With r²SCAN+rVV10, we obtain for O3 adsorbed on bare wurtzite ZnO(10-10) (coverage 0.75 per nm², intact) (remark: the gap nearly closes, so it's sensitive to the cell and method) a shortest interfacial O-Zn bond, adsorbate O to substrate Zn of 1.98 Å and a largest adsorption-induced change in O-O bond length of 0.084 Å.